First-principles data

At the r²SCAN level, CsHgCdF6 (C2/m) shows a 2p orbital population per F atom (occupied states) of 5.7 and a normalized first moment of the occupied F 2p projected density of states about the VBM of -2.27 eV. At the r²SCAN level, Zr2CoN (Cmcm) shows a Vzz at the Co nucleus of -4.00 ×10²¹ V/m², an EFG asymmetry (Co) of 0.58, an abs(CQ) for Co of 40.6 MHz, a highest nuclear quadrupole resonance frequency of cobalt of 8.39 MHz, a Vzz at the N nucleus of -1.85 ×10²¹ V/m² and an EFG asymmetry (N) of 0.03.